First-principles data

Formula	Space group	Case	Method	Result
Mn$_{6}$O$_{6}$TeF$_{6}$	R$\bar{3}$	-	r2SCAN	crystallographic density D$_{x}$ 4.96 g/cc; formation energy ΔE$_{cp}$ relative to the most competing phases 86 meV per atom; cohesive energy 4.55 eV/atom
Sr$_{3}$AuPO$_{2}$	P3m1	-	r2SCAN	magnetic moment per atom 0.00 μ_B/atom
YCoGaTe5	P-1	-	r2SCAN+rVV10	magnetic moment per atom 0.00 μ_B/atom
MgCoNi	Imma	(121) surface	r2SCAN	E$_{vac}$ − E$_{F}$ 4.07 eV